Calculated properties

| compound | symmetry | system | functional | remark | result |
|---|---|---|---|---|---|
| product complex for the gas-phase protonolysis reaction Rh(CH2CHCH2)3 + CH3SH → Rh(CH2CHCH2)2(CH3S) + CH3CHCH2 | - | spin multiplicity 1 | r2SCAN-D4//ωB97X-D3(BJ) | not checked against measurements | enthalpy at 298 K relative to the separated reactants -65.0 kJ/mol |
| Se-site Si in free-standing 1T-HfSe2 single layer | - | - | r2SCAN+rVV10 | not checked against measurements | formation energy when neutral (from diamond-structure Si and solid Se) 4.73 eV |
| rutile GeO2 | P4_2/mnm | substitutional Co impurity at the Ge site, charge -2, spin 3/2, about D2h symmetry, nucleus: Co with 6 O at 2.01 Å, part of the defect and with the most spin | PBEsol on HSE06 geometries | not checked against measurements | quadrupole coupling eQVzz/h of ⁵⁹Co -147 MHz |
| pre-reactive complex of the gas-phase protonolysis reaction SnCl2 + CH3C(O)OH -> Sn(CH3C(O)O)Cl + HCl | - | spin multiplicity 1 | ωB97M-V//ωB97X-D3(BJ) | not checked against measurements | enthalpy at 298 K relative to the separated reactants -91.1 kJ/mol |
| cubic CoSi2 | Fm-3m | Cd diffusing by the vacancy mechanism, substitutional on the Si site, paired with V_Si | r2SCAN meta-GGA | a structure wasn't relaxed in its final electronic state | Bader charge of Cd (at the transition state) 0.14 e; magnetic moment of Cd (at the transition state) 0 μB; relaxation volume (at the transition state) 3.4 Å³; shortest Cd-Co distance (at the transition state) 2.44 Å; shortest Cd-Si distance (at the transition state) 2.44 Å |
| ordered Hf0.5Zr0.5O2 | Pc | zirconium–oxygen divacancy, 1Hf+2Zr-coordinated O site (mean 2.11 Å), net spin polarization 1 μB in the +1 charge state and 0 μB in the 0 charge state, +1 state taken in its metastable configuration | HISS | this method missed its lab check | transition level above valence band (+1/0) 1.48 eV; transition level below conduction band (+1/0) 5.01 eV |
| Ta(CH3)3(NH3)Cl2(ads) → Ta(CH3)3Cl2(ads) + NH3(ads) on ε-TaN(10-11) (N termination) | - | - | RPBE//rev-vdW-DF2 | - | activation barrier from the adsorbed reactant 0.33 eV |
| hexagonal V2AlC | P6_3/mmc | substitutional Fe impurity at the vanadium site | optB86b-vdW on r2SCAN geometries | - | magnetic moment of Fe 1.30 μB |
| AlN (P63mc) with Te on 6.25% of the N sites (3.0×10²¹ cm⁻³) | - | periodic array of neutral dopants, at the undoped r2SCAN lattice, no spin-orbit coupling | TASK on r2SCAN geometries | not checked against measurements; the structure may be peculiar to so small a cell | calculated mean energy of the third-lowest minority-spin impurity band in the gap (above the valence band edge) 4.77 eV; calculated bottom of the third-lowest minority-spin impurity band in the gap (above the valence band edge) 4.21 eV; calculated top of the third-lowest minority-spin impurity band in the gap (above the valence band edge) 5.05 eV; filling of the third-lowest minority-spin impurity band in the gap 0.0 %; share on Te of the third-lowest minority-spin impurity band in the gap 1 %; share on Te's neighbors of the third-lowest minority-spin impurity band in the gap 42 % |
| alpha-Ge | - | N at a substitutional site neighboring Al at a substitutional site, N↑ − N↓ equivalent to 0 μB at q = 0 and 1 μB at q = -1 | r2SCAN meta-GGA | one charge is never the lowest (negative U); the carrier changes its orbital on the way; from an extrapolated curve; such barriers missed their lab check, and real ones can be far lower | classical capture barrier from the configuration-coordinate curves (electron capture at charge 0) 0.02 eV |
| wurtzite ZnO | P6_3mc | substitutional F impurity at the O site neighboring a substitutional Ag impurity at the Zn site, charge +1, spin 1/2, about Cs symmetry, nucleus: Zn with 4 O at 1.96 to 1.98 Å, 3.53 Å from the atom with the most spin | HSE06 hybrid DFT | - | quadrupole coupling eQVzz/h of ⁶⁷Zn 3.18 MHz; field-gradient asymmetry η 0.88; net spin on the atom (in its Voronoi cell) 0.005 electrons; net s spin on the atom (in its PAW sphere) -0.001 electrons; net p spin on the atom (in its PAW sphere) 0.001 electrons; net d spin on the atom (in its PAW sphere) 0.005 electrons |
| amorphous InZnO_x (In/Zn = 1/2) | - | Zn atom (bonded to 4 O and 1 H; to 5 O without the defect; 1.99 Å from the defect) at an O vacancy holding two H (charge +2; as one H on metal and a hydroxyl; the missing O was bonded to 1 In and 3 Zn; nearest metals Zn at 1.7 Å, In at 1.9 Å, Zn at 2.2 Å, Zn at 2.7 Å and In at 3.3 Å) | r2SCAN meta-GGA | not checked against measurements; a learned potential made the glass; without the cell's charged background, about 0.2 eV higher per unit of positive charge; with the core hole its sign may differ | initial-state Zn 1s binding-energy shift (relative to its element's mean in the defect-free film) 0.58 eV; initial-state Zn 1s binding-energy shift (relative to the same atom without the defect) 0.42 eV |
| sapphire (Al2O3) | - | substitutional Zn impurity at the Al site neighboring a substitutional Ca impurity at the Al site, charge -1, spin 1/2, about C1 symmetry, nucleus: O with 2 Al at 1.84 to 1.90 Å, 1 Zn at 2.04 Å and 1 Ca at 2.12 Å, 2.2 Å from the atom with the most spin | r2SCAN on HSE06 geometries | in a test radical the isotropic part was over 25% off the all-electron value | isotropic ¹⁷O hyperfine coupling a -86.3 MHz; axial ¹⁷O hyperfine coupling b (A∥ = a + 2b) -65.3 MHz |
| orthorhombic Sb2Se3 | Pnma | interstitial Na | DD-RSH-CAM | the carriers may be the host's own; a lower state may be missing; a further charge may be stable; this method missed its lab check | only stable charge 1 e |
| the gas-phase ligand exchange HfI4 + Zn(C2H5)2 → Hf(C2H5)I3 + Zn(C2H5)I | - | - | ωB97X-D3(BJ) | - | Hf-C distance (new bond in the first product) 2.15 Å; Hf-C Mayer bond order (new bond in the first product) 1.07; Hirshfeld charge on the Hf in the first product 0.46 e; Zn-I distance (new bond in the second product) 2.42 Å; Zn-I Mayer bond order (new bond in the second product) 1.10; Hirshfeld charge on the Zn in the second product 0.45 e |
| Co_Mo-V_Se defect pair in a free-standing 2H-MoSe2 monolayer | - | - | rev-vdW-DF2 | such values missed their lab check | transition level above valence band (-1/-2) 1.69 eV; transition level below conduction band (-1/-2) -0.20 eV; transition level relative to the vacuum level (-1/-2) -3.84 eV |
| β-Ga2O3 | - | interstitial H neighboring a Ga-site vacancy, 4-coordinate Ga site, mean Ga–O bond length 1.84 Å, spin-only moments 2 μB (charge 0) and 1 μB (charge -1), charge 0 in a higher-lying local minimum | r2SCAN meta-GGA | one charge is never the lowest (negative U); the spin is unsure; the host also self-traps holes; such energies were too low in their lab check | vertical photoionization energy (hole release from charge 0) 1.40 eV |
| Hf(CH3O)(MeCp)2(CH3) adsorbed on Hf/N-terminated HfN(100) | - | - | rev-vdW-DF2 | this method missed its lab check on binding energies | harmonic free energy of adsorption at 10 Pa (200 °C) -0.75 eV; harmonic free energy of adsorption at 10 Pa (300 °C) -0.43 eV; harmonic free energy of adsorption at 10 Pa (400 °C) -0.12 eV |
| Ru(C2H5)Cp(CO)2 adsorbed on Ru(10-15) precovered with 8.9 CO per nm² | - | surface cell area 1.69 nm² | rev-vdW-DF2 | - | shortest bond from adsorbate Ru to surface Ru 2.67 Å; shortest bond from adsorbate C to surface Ru 2.12 Å; shortest bond from adsorbate O to surface Ru 2.17 Å; longest Ru-C bond length within the adsorbate 2.31 Å; longest C-C bond length within the adsorbate 1.51 Å; longest C-O bond length within the adsorbate 1.27 Å |
| In2O3 (amorphous) | - | O atom (of a hydroxyl; neighbours In at 2.34 Å (which has 6 O), In at 2.37 Å (6 O), In at 2.38 Å (5 O), In at 2.48 Å (6 O); H at 0.983 Å; 0.98 Å from the defect) at interstitial H (charge -1; as a hydroxyl; nearest metals In at 2.4 Å, In at 2.6 Å, In at 2.6 Å, In at 2.9 Å and In at 2.9 Å) | HSE06 ΔSCF on r2SCAN geometries | a learned potential made the glass; it may ionize in a larger cell; metals trap two of the electrons, and in HSE06 such forms are almost never as stable as charge +1; includes a lasting rearrangement of the glass; without the cell's charged background, about 0.2 eV higher per unit of positive charge | core-level O 1s binding-energy shift (relative to its element's mean in the defect-free film) 1.09 eV |
| clean (-111) face of HfO2 in the monoclinic phase | - | surface O atom (bonded to Hf, and to Hf of the adsorbate; 0.6 Å above the adsorbate-free surface's top heavy atom) beside the adsorbed product of the step Hf(NMe2)3* → Hf(NMe2)2* + NMe2* (earlier: Hf(NMe2)4 dissociates at its bond to NMe2), coverage = 0.76/nm2 | r2SCAN ΔSCF on r2SCAN+rVV10 geometries | its lab check passed, but had no case like this; the product may have lower forms | core-level O 1s binding energy (from the vacuum level of the adsorbate-free surface, calibrated to one measured line) 534.86 eV; core-level O 1s binding-energy shift (relative to the substrate's own line) -0.63 eV; initial-state part of the O 1s shift (relative to the substrate's own line) -0.60 eV; final-state (screening) part of the O 1s shift (relative to the substrate's own line) -0.03 eV |
| Zn vacancy with added H near the interface of amorphous Al2O3 on ZnO(11-20) | - | 2.3 Å deep in ZnO, measured from interface 1 | r2SCAN meta-GGA | one site in one model; not checked against measurements | binding energy (positive if bound) relative to a free H atom (charge +1 before and after) 4.75 eV; binding energy (positive if bound) relative to a free H atom (charge 0 before and after) 5.10 eV; binding energy (positive if bound) relative to a free H atom (charge -1 before and after) 5.06 eV; binding energy (positive if bound) relative to a free H atom (Fermi level at the VBM of ZnO) 5.04 eV; binding energy (positive if bound) relative to a free H atom (Fermi level at mid-gap of ZnO) 4.95 eV; binding energy (positive if bound) relative to a free H atom (Fermi level at the CBM of ZnO) 4.33 eV |
| reaction Si3H8* → SiH3SiH2* + SiH3* on Ru/Si-terminated CsCl-type RuSi(110) precovered with 3.1 PF3 per nm² | - | surface cell area 0.97 nm² | RPBE//rev-vdW-DF2 | not checked against measurements; an adsorbate has partly split; it may split as it lands | reaction energy (each species adsorbed separately) -1.06 eV |
| cubic ordered Mg0.25Zn0.75Se | P-43m | substitutional Ga impurity at the Mg site, ordered alloy, under the most favorable growth conditions for the defect, Δμ_Ga = 0 eV and Δμ_Mg = -1.56 eV relative to the elemental phases | r2SCAN with HSE06 band edges | not checked against measurements | formation energy with Fermi level at valence band top (charge +1) -1.50 eV; formation energy with Fermi level at valence band top (charge -1) 3.95 eV; formation energy with Fermi level in mid gap -0.18 eV |
| wurtzite GaN | P63mc | In on Ga's site next to Sn on Ga's site, charge +1 | r2SCAN meta-GGA | - | Bader charge of Ga (one atom 4.0 Å from the defect's centre) 1.62 e; Bader charge of Ga (one atom 4.2 Å from the defect's centre) 1.62 e; Bader charge of Ga (one atom 4.3 Å from the defect's centre) 1.62 e; Bader charge of N (one atom 4.6 Å from the defect's centre) -1.62 e; Bader charge of Ga (mean over 2 atoms 4.6 Å from the defect's centre) 1.62 e; Bader charge of Ga (mean over 2 atoms 4.7 Å from the defect's centre) 1.62 e |
| gaseous InMe2(NH2) | - | name: amidodimethylindium | binary-encounter-Bethe (BEB) theory on G0W0 levels//ωB97X-D3(BJ) | not checked against measurements | total electron-impact ionization cross section at 70 eV 14.2 Å²; total electron-impact ionization cross section at 100 eV 13.8 Å²; total electron-impact ionization cross section at 200 eV 11.1 Å²; total electron-impact ionization cross section at 500 eV 6.68 Å²; total electron-impact ionization cross section at 1000 eV 4.10 Å² |
| Zr3Al | Pm-3m | randomly placed Zr atoms on Al sites, 5.8 per 100 lattice sites, or 23% of the Al sites | DFT (PBEsol) | - | shortest distance from Al to the nearest Al 4.31 Å; shortest distance from Al to the nearest Zr 2.98 Å; shortest distance from Zr to the nearest Zr 2.95 Å |
| trigonal W2C | P-31m | Na diffusing by the vacancy mechanism, substitutional on the W site, paired with V_W | PBEsol on r2SCAN geometries | the same calculation in r2SCAN missed its lab check | activation energy of diffusion at a fixed vacancy concentration 3.27 eV |
| amorphous multicomponent oxide with In, Ga and Zn cations in a mole ratio of 5:1:6 | - | O atom (bonded to 3 In and 1 Zn; 2.98 Å from the defect) at an O vacancy (charge 0; the missing O was bonded to 3 In and 1 Zn; nearest metals Zn at 1.6 Å, In at 2.1 Å, In at 2.3 Å, In at 2.8 Å and In at 2.9 Å) | r2SCAN meta-GGA | such values missed their lab check; a learned potential made the glass | quadrupole coupling C_Q of ¹⁷O -2.32 MHz; field-gradient asymmetry η 0.62 |
| a Ge vacancy near the interface of SiO2 on Ge(001) | - | 0.8 Å into the Ge from interface 1, at a site bonded to 2 Ge + 2 O | HSE06 hybrid DFT | one site in one model | net spin moment (charge state -2) 0.00 μB; shortest distance across the vacancy, O-Ge (charge state -2) 1.80 Å |
| SiO2(101) (α-cristobalite, OSiMe3: 2.4 nm⁻², OH: 2.4 nm⁻²) | - | C atom (in a molecule with no bond to the surface; bonded to 2 C; one of 2 alike) of intact adsorbed 3-hexyne, coverage = 0.61/nm2 | PBEsol ΔSCF on r2SCAN+rVV10 geometries | its lab check passed, but had no case like this; one of several forms of this termination; at best metastable, as a reacted form is lower | core-level C 1s binding energy (from the vacuum level of the adsorbate-free surface, calibrated to one measured line) 289.53 eV |
| AlN (10-10) face with all top aluminum sites singly occupied by NH2 and all top nitrogen sites singly occupied by hydrogen | - | N atom (bonded to 2 C and Hf; accepting an H bond from N; one of 3 alike) of intact adsorbed Hf(NMe2)4, coverage = 1.08/nm2 | HSE06 ΔSCF on r2SCAN+rVV10 geometries | its lab check passed, but had no case like this | core-level N 1s binding energy (from the vacuum level of the adsorbate-free surface, calibrated to one measured line) 401.55 eV; core-level N 1s binding-energy shift (relative to the substrate's own line) 0.61 eV |